Task: estimate the vdW-DF-cx result for the (001) B1 rubidium chloride surface (13.1 Å thick film) (remark: doubtful: it includes the strain energy of another functional's geometry).
Answer: specific surface energy 0.21 J/m^2

Task: estimate the r²SCAN result for the (10-10) wurtzite cadmium telluride surface (P6_3mc, hexagonal) (4.0 Å thick film).
Answer: valence band maximum below the vacuum level 5.56 eV
When CdTe (phase not stated) is measured, the ionisation energy is 5.78 eV (photothreshold).

Task: estimate the PBE result for Pt2Pd2Te7S (P3m1, trigonal) (two solute atoms far from each other).
Answer: average DOS within approximately ±0.4 eV of the Fermi level 0.456 states/eV per atom and defect–defect interaction energy (negative if attractive) -0.097 eV

Q: What does AM05 give for Bi substituting for Ta (site 2 of 2) in TaWN2 (Pmm2) (1 in 6) (remark: doubtful: it includes the strain energy of another functional's geometry)?
A: The substitutional energy is 6.16 eV.